* Ru3Si [Fm-3m]: HSE06 magnetization M 0.96 μ_B/atom